Calculated properties

At the B1WC level, CsNa₂TaSe₂S₂ (Fmm2, No. 42) (remark: doubtful: it includes the strain energy of another functional's geometry) shows an energy relative to the composition-weighted average of CsNa₂TaS₄ and CsNa₂TaSe₄ in their I4̄2m forms of -4.273 meV per atom.

At the DFT-LDA level, CsNa₂TaSe₃S (Cm, No. 8) (remark: doubtful: it includes the strain energy of another functional's geometry) shows an energy relative to the composition-weighted average of CsNa₂TaS₄ and CsNa₂TaSe₄ in their I4̄2m forms of -1.893 meV per atom.